DFT results

* SiO2 on Si(111), Si atom (bonded to 1 H at 1.53 Å, 1 O at 1.72 Å and 3 Si at 2.33 to 2.50 Å; bonded to the added H; 0.4 Å into the Si from the interface) at interstitial H (charge -1; 0.5 Å into the amorphous SiO2 from the interface) in a stack: r²SCAN ΔSCF on HSE06 geometries (remark: atoms' shifts narrowly missed their lab check; one small model of the interface; the frozen core made Si's shifts 12% too large in test molecules) defect-induced shift in the Si 2p binding energy of the same atom -0.93 eV
* 4H-SiC/SiO<sub>2</sub> heterostructure formed on the polar faces, Si atom (bonded to 2 O at 1.64 Å and 2 C at 1.88 to 1.91 Å; bonded to the added C; 1.2 Å into the amorphous SiO2 from the interface at the C face (000-1) of 4H-SiC) at interstitial C (charge 0; 2.2 Å into the amorphous SiO2 from the interface at the C face (000-1) of 4H-SiC) in a stack: HSE06 ΔSCF (remark: atoms' shifts narrowly missed their lab check; one small model of the interface; atoms move off their sites; the frozen core made Si's shifts 12% too large in test molecules) defect-induced shift in the Si 2p binding energy of the same atom -0.63 eV
* Si, substitutional Zr dopant, charge 0, atom: Si with 4 Si at 2.36 to 2.38 Å, 3.7 Å from the defect: r²SCAN ΔSCF (remark: such values missed their lab check; one k-point can split like atoms by about 0.3 eV; the frozen core may make Si's shifts 10 to 20% too large) Si 2p binding energy shift with respect to the pristine bulk 0.16 eV, initial-state component of the silicon 2p XPS chemical shift, referenced to the defect-free host 0.20 eV, final-state term of the Si 2p CLS (referenced to the defect-free bulk) -0.04 eV
* HfO<sub>2</sub> on Si(110) with an interfacial SiO<sub>2</sub> layer, Si atom (bonded to 3 Si at 2.33 to 2.36 Å; 0.0 Å from the defect's centre; 0.4 Å into the Si from the Si/SiO2 interface at the channel's upper face) at a Si dangling bond (backed by three Si, a centre of the Pb family) (charge -1; 0.4 Å into the Si from the Si/SiO2 interface at the channel's upper face) in a stack: HSE06 ΔSCF (remark: atoms' shifts narrowly missed their lab check; one small model of the interface; the frozen core made Si's shifts 12% too large in test molecules) binding-energy shift of the Si 2p photoemission line from its mean position in the defect-free Si interior -1.48 eV